Simulation summary

Crystal & Symmetry & System & Functional & Remark & ΔE$_{f}$ [eV] \\
\hline
AsSeCl & C2/m & neutral Cl-on-Se antisite, 36-atom cell, from the pure elements & rVV10 & - & 0.11 \\
Al$_{2}$Ti$_{3}$HfC$_{2}$ & P3m1, trigonal & neutral Va$_{Ti}$ (site 1 of 3), pure-element reservoirs, 32-atom supercell & r2SCAN+SOC & - & 6.08 \\
Mn2AuN & R-3m & neutral Au vacancy, 28-atom cell, from the pure elements & DFT-HSE06 & doubtful: it includes the strain energy of another functional's geometry & 1.12 \\
ZrSb & Cmcm, orthorhombic & neutral H$_{i}$, supercell of 36 atoms, under antimony-rich conditions & SOGGA & doubtful: it includes the strain energy of another functional's geometry & -1.19 \\
Ga$_{2}$PdRu & Fm$\bar{3}$m, cubic & neutral Pd$_{Ga}$, pure-element reservoirs, 32-atom supercell & DFT-PBEsol & - & 0.56 \\
BiZnAg & C2/m, monoclinic & neutral Ag$_{Bi}$, pure-element reservoirs, 24-atom supercell & DFT-r2SCAN & doubtful: it includes the strain energy of another functional's geometry & 0.26 \\
BiAg$_{3}$Se$_{4}$ & Pmn2$_{1}$, orthorhombic & neutral Va$_{Ag}$ (site 1 of 2), pure-element reservoirs, 32-atom supercell & DFT-r2SCAN & doubtful: a reported test of magnetic order or of stability may not show what is said of it & 0.64 \\
ZrLa$_{2}$O$_{5}$ & Cmcm, orthorhombic & neutral Va$_{O}$ (next to 3 La and 1 Zr), pure-element reservoirs, 32-atom supercell & DFT-HSE06 & doubtful: it includes the strain energy of another functional's geometry & 6.57 \\
Co$_{2}$Hf & Fd$\bar{3}$m, cubic & neutral Va$_{Co}$, supercell of 24 atoms, under hafnium-rich conditions & SCAN & doubtful: it includes the strain energy of another functional's geometry & 0.20 \\
MgGaAlSe3Te & P1 & neutral Ga-on-Te antisite, 35-atom cell, from the pure elements & DFT-PBEsol & - & 2.54 \\
FeTi$_{10}$Sb$_{5}$ & C2, monoclinic & neutral Va$_{Sb}$ (next to 2 Fe and 8 Ti), pure-element reservoirs, 32-atom supercell & DFT-PBEsol & - & 3.10 \\
MgLaSn6 & P4/mmm & neutral La vacancy, 32-atom cell, from the pure elements & SevenNet-0 (machine-learned potential) & - & 2.76 \\
zinc blende ZnPo & - & neutral Va$_{Po}$, supercell of 32 atoms, under zinc-rich conditions & DFT (LDA) & doubtful & 2.44 \\
Mg2Ga3AlO8 & R3m & neutral O vacancy (next to 1 Al and 3 Ga), 28-atom cell, from the pure elements & DFT-r2SCAN & - & 6.26 \\
H2Ti6O13 & C2/m & neutral H vacancy, 42-atom cell, from the pure elements & r2SCAN+D3(BJ) & doubtful: it includes the strain energy of another functional's geometry & 3.22 \\
MnScLi$_{2}$S$_{4}$ & P2/m, monoclinic & neutral Va$_{S}$ (next to 3 Li, 2 Mn and 1 Sc), pure-element reservoirs, 32-atom supercell & PET-OMat-S (machine-learned potential) & - & 1.24 \\